{"compound": "Sr2Zn3Sn6", "space_group": "Cmcm", "system": "(110) facet", "method": "r2SCAN meta-GGA", "surface energy γ [J/m2]": 0.7}
{"compound": "Ba6Ni5O15", "space_group": "R32", "method": "r²SCAN+U", "bulk modulus B_0 [GPa]": 109}
{"compound": "Hf2GaN", "space_group": "P63/mmc", "system": "(10-11) facet", "method": "r2SCAN meta-GGA", "surface energy γ [J/m2]": 1.8}
{"compound": "Fe7Zn", "space_group": "P4/mmm", "method": "r2SCAN meta-GGA", "bulk modulus B_0 [GPa]": 160}